DFT results

formula  symmetry  case  method  result
ZrC  Fm-3m  F migration by the interstitial mechanism, at rest F takes a site of C and pushes that atom out, at the highest saddle for diffusion in three dimensions, F next to 1 C  r2SCAN  lower vibrational energy ħω of F perpendicular to the migration path (host atoms fixed) 58 meV; higher vibrational energy ħω of F perpendicular to the migration path (host atoms fixed) 78 meV
Ti2AlN  P63/mmc  F trapped at a vacancy of N, F next to 6 Ti  r2SCAN  F LVM energy (lowest of 3 modes, fixed host) 39 meV; second-lowest of the three local vibrational mode energies of F (host atoms fixed) 39 meV; energy of the highest of the three local vibrational modes of F in a frozen host lattice 40 meV